Formula; Case; Theory; Bader atomic charge q(C) in the electronic ground state [e]; Bader charge of C with the core hole (hole charge included) [e]; Adsorbate Bader electron gain in the core-hole state (overstates charge transfer)
hydroxylated (-111) face of monoclinic-phase HfO2 bearing 2.3 terminal and 2.3 bridging OH groups per square nanometer; C atom (bonded to 3 H and Al) of intact adsorbed AlMe3, coverage = 0.76/nm2; r²SCAN on r²SCAN+rVV10 geometries; -0.60; -1.30; 0.15